We ran DFT-PBEsol on NiCoF4 (space group Cmmm) (+1.2% equibiaxial strain in (001)) and found that its net magnetization is 0.17 μ_B/atom.

When a 2D sheet of CdGeSe2 is calculated with DFT-HSE06 (remark: doubtful), the ionization energy is 6.28 eV.